tetragonal NaAlSi (P4/nmm) / r²SCAN+rVV10 / density 2.12 g/cm^3 / formation energy ΔE$_{cp}$ relative to the most competing phases -100 meV atom⁻¹ / crystal binding energy relative to isolated atoms 3.37 eV per atom / DOS at the Fermi level 0.12 per eV per atom
monoclinic Zr$_{11}$Te$_8$ (C2/m) / r²SCAN+rVV10 / elastic bulk modulus 50 GPa / rigidity modulus 29 GPa / E 73 GPa